rev-vdW-DF2 gives Cd3 Sb2 (space group P-3m1) (on the lattice of In3Sb2) a density of states within about 0.2 eV of the Fermi level of 0.477 states/eV per atom.
SCAN predicts that CaZrP2O8 (space group P-3m1) has a volume of 13.1 Å³ per atom.